Simulation summary

Formula; Case; Theory; Remark; Quadrupole coupling C_Q of ⁷¹Ga [MHz]; Field-gradient asymmetry η
low-density amorphous structure of InGaZnO4 at 4.75 grams per cubic centimetre; "Ga atom (neighbours O at 1.83, 1.84 and 1.84 Å; H at 1.60 Å; nearest metal Zn at 2.94 Å; 1.6 Å from the defect) at an O vacancy holding one H (charge -1; as H on metal; the missing O was bonded to 1 Ga and 3 Zn; nearest metals Ga at 1.7 Å, Zn at 1.8 Å, Zn at 2.1 Å, Ga at 3.7 Å and In at 3.7 Å)"; LAK on r2SCAN geometries; "such values missed their lab check; a learned potential made the glass; it may ionize in a larger cell; metals trap two of the electrons, and in HSE06 such forms are almost never as stable as charge +1"; 15.4; 0.59